ZrPd9Sb2 [P4/mmm], neutral O interstitial, 24-atom cell; LAK; density of states within about 0.4 eV of the Fermi level 0.408 states/eV per atom
NbSiC₂ [Pmn2₁]; DFT-PBEsol; density of states within about 0.4 eV of the Fermi level 0.446 states/eV per atom
Sr₂GeAsSb [P-1], Ga_Ge defect, 1 in 6; DFT-HSE06; density of states within about 0.4 eV of the Fermi level 0.140 states/eV per atom
CaYTeSe [R3m]; DFT-PBEsol; density of states within about 0.4 eV of the Fermi level 0.382 states/eV per atom
Rh₂Pd₇ [P-31m]; DFT-r2SCAN; density of states within about 0.4 eV of the Fermi level 1.692 states/eV per atom
In₃GaS₄Te₂ [Cm], N_S defect (site 4 of 4), 1 in 12; r2SCAN+SOC; density of states within about 0.4 eV of the Fermi level 0.140 states/eV per atom
HfNbWC₃ [P3m1], Ti_Hf defect, 1 in 4; DFT-PBEsol; density of states within about 0.4 eV of the Fermi level 0.296 states/eV per atom
CaMg2Rh [Pnma], neutral Mg-on-Ca antisite, 32-atom cell; DFT-PBEsol; density of states within about 0.4 eV of the Fermi level 0.477 states/eV per atom
In6N2P3Sb [Pm]; v2-sregTM; density of states within about 0.4 eV of the Fermi level 0.095 states/eV per atom
LaNi₆Cu₆ [C2/m], neutral V_Cu defect (site 2 of 3), 26-atom cell; DFT (LDA); density of states within about 0.4 eV of the Fermi level 0.918 states/eV per atom
LaHf₂Pd₉ [P4/mmm], neutral Hf_Pd defect (site 3 of 4), 24-atom cell; DFT-PBEsol; density of states within about 0.4 eV of the Fermi level 0.406 states/eV per atom
In5Se6 [C2/m]; DFT (LDA); density of states within about 0.4 eV of the Fermi level 0.247 states/eV per atom
CuAl₄ [I4/mmm], Ge_Al defect (next to 8 Al and 4 Cu), 12.5% Ge; DFT-PBEsol; density of states within about 0.4 eV of the Fermi level 0.347 states/eV per atom
TaW2SnS8 [Imm2], neutral F interstitial, 24-atom cell; DFT (LDA) (remark: doubtful: the cells may differ in a second way, such as a distortion that only some of them made, so their differences needn't come from the stated change); density of states within about 0.4 eV of the Fermi level 0.128 states/eV per atom
Mg₅CuZn₄ [P4/mmm], neutral V_Zn defect (8-fold site), 40-atom cell; DFT-r2SCAN; density of states within about 0.4 eV of the Fermi level 0.287 states/eV per atom
BaPd2P [I41/amd], Au substituting for Pd, 1 in 16; r2SCAN+SOC; density of states within about 0.4 eV of the Fermi level 0.308 states/eV per atom